Simulation summary

Task: estimate the HSE06 hybrid DFT result for BaSr₅SO₃Te₂ (Cm).
Answer: computed Eg 1.99 eV

Q: What does HSE06 hybrid DFT give for Ta4WMoPt2 (Amm2)?
A: The computed Eg is 0.00 eV.

Q: What does HISS+SOC give for BeAg₂PbSe₄ (I4̄)?
A: The computed Eg is 1.10 eV.

Task: estimate the r2SCAN+rVV10 result for MoRu4Co (R3).
Answer: computed Eg 0.00 eV

Task: estimate the HSEsol result for Ga₄BP₅ (I4̄m2).
Answer: computed Eg 1.34 eV

Q: What does HSE06 hybrid DFT give for WMoC (P-3m1)?
A: The computed Eg is 0.00 eV.

Q: What does HSE03 give for HgZn₂SeTe₂ (P3m1)?
A: The computed Eg is 0.33 eV.

Task: estimate the SCAN0 result for Ga₃AlAsSb₃ (Pmm2) (-1.2% biaxial strain parallel to (100)).
Answer: computed Eg 1.72 eV